Crystal, System, Functional, Remark, Result
bare tungsten(110), "reaction MoCl5 → MoCl5* (between the inhibitors) at a full inhibitor layer of C6H6 (bound by C6H6 → C6H5* + ½ H2; 2.7 per nm²), 1.48 nm² cell, gas at 10 Pa", transition-state theory on rev-vdW-DF2//r2SCAN+rVV10, "not checked against measurements; each molecule is taken to wait as the bound ion; from a constrained structure, not a true saddle; the adsorbed precursor is ionized, so this holds only at about one per cell; the inhibitors move aside, over an unknown barrier; the product can fall back, so it assumes a further step that takes 1 s; the top may be a constrained point on the way into the layer; with estimated vibrations", "base-10 logarithm of the per-site net rate in s⁻¹ at 250 °C, assuming no competing reactions -0.8; base-10 logarithm of the per-site net rate in s⁻¹ at 400 °C, assuming no competing reactions -2.7; base-10 logarithm of the per-site net rate in s⁻¹ at 550 °C, assuming no competing reactions -4.7"
methyl-functionalized amorphous SiO2 (model of SiOCH) with 2.8 Si-CH3/nm² and 1.4 OH/nm², "reaction O-H* + Hf(MeCp)2Me2 → O-Hf(MeCp)2Me* + CH4 (Hf(MeCp)2Me2 = dimethylbis(methylcyclopentadienyl)hafnium), 1.45 nm² cell, gas at 10 Pa", transition-state theory on rev-vdW-DF2//r2SCAN+rVV10, this method missed its lab check on sticking probabilities; one patch of a glass that a learned potential made; the slab may have a lower form, "base-10 logarithm of the per-site net rate in s⁻¹ at 150 °C, assuming no competing reactions 0.6; base-10 logarithm of the per-site net rate in s⁻¹ at 250 °C, assuming no competing reactions 0.0; base-10 logarithm of the per-site net rate in s⁻¹ at 350 °C, assuming no competing reactions -0.4; base-10 logarithm of the per-site net rate in s⁻¹ at 450 °C, assuming no competing reactions -0.7"
bare ruthenium(0001), "reaction Hf(NEtMe)4 → C12H31HfN4* + H* (by C-H scission; Hf(NEtMe)4 = tetrakis(ethylmethylamido)hafnium) at a full inhibitor layer of bis(dimethylamino)dimethylsilane (bound by SiMe2(NMe2)2 → SiC6H17N2* + ½ H2; 1.9 per nm²), less one molecule per cell,, 1.57 nm² cell, gas at 10 Pa", transition-state theory on optB88-vdW//r2SCAN+rVV10, not checked against measurements; assumes that the H is carried off; with estimated vibrations, "base-10 logarithm of the per-site net rate in s⁻¹ at 150 °C, assuming no competing reactions 1.1; base-10 logarithm of the per-site net rate in s⁻¹ at 250 °C, assuming no competing reactions 0.5; base-10 logarithm of the per-site net rate in s⁻¹ at 350 °C, assuming no competing reactions -0.7"
amorphous HfO2 with 6.7 OH per nm², "reaction O-H* + Hf(MeCp)2Me(OMe) → O-Hf(MeCp)2Me* + MeOH (Hf(MeCp)2Me(OMe) = methoxo(methyl)bis(methylcyclopentadienyl)hafnium) at a full inhibitor layer of trimethoxy(propyl)silane (bound by Si(nPr)(OMe)3 + H* → SiC5H13O2* + CH4O; 2.5 per nm²), less one molecule per cell,, 1.19 nm² cell, gas at 10 Pa", transition-state theory on rev-vdW-DF2//r2SCAN+rVV10, "not checked against measurements; from a constrained structure, not a true saddle; one patch of a glass that a learned potential made; the products lie above the transition state; the separated products may be too high; with estimated vibrations", "base-10 logarithm of the per-site net rate in s⁻¹ at 150 °C, assuming no competing reactions -14.6; base-10 logarithm of the per-site net rate in s⁻¹ at 250 °C, assuming no competing reactions -12.6; base-10 logarithm of the per-site net rate in s⁻¹ at 350 °C, assuming no competing reactions -11.2"
β-Si3N4(0001) with 6.0 OH/nm² and 6.0 NH/nm², "reaction BuSH → SBu* + H* (by S-H scission, opening one of the surface's Si-N bonds; BuSH = butanethiol), 1.50 nm² cell, gas at 10 Pa", transition-state theory on rev-vdW-DF2//r2SCAN+rVV10, "this method missed its lab check on sticking probabilities; a higher saddle may lie on the way; a lower path may exist; the product can fall back, so it assumes a further step that takes 1 s; the slab has a lower form; with estimated vibrations", "base-10 logarithm of the per-site net rate in s⁻¹ at 150 °C, assuming no competing reactions -28.3; base-10 logarithm of the per-site net rate in s⁻¹ at 250 °C, assuming no competing reactions -25.7; base-10 logarithm of the per-site net rate in s⁻¹ at 350 °C, assuming no competing reactions -24.0; base-10 logarithm of the per-site net rate in s⁻¹ at 450 °C, assuming no competing reactions -22.7"
"amorphous Al2O3 with 7.2 OH per nm², carrying the product of Mo(cht)(CO)3 → Mo(cht)(CO)2* + CO", "reaction Mo(cht)(CO)2* + H2 → Mo(cht)(CO)(H2)* + CO, 1.11 nm² cell, gas at 10 Pa", transition-state theory on HSE06-D3(BJ)//r2SCAN+rVV10, not checked against measurements; one patch of a glass that a learned potential made; the ligand could probably leave far faster unaided; the slab has a lower form, "base-10 logarithm of the per-site net rate in s⁻¹ at 150 °C, assuming no competing reactions -15.3; base-10 logarithm of the per-site net rate in s⁻¹ at 250 °C, assuming no competing reactions -11.4; base-10 logarithm of the per-site net rate in s⁻¹ at 350 °C, assuming no competing reactions -8.7; base-10 logarithm of the per-site net rate in s⁻¹ at 450 °C, assuming no competing reactions -6.7"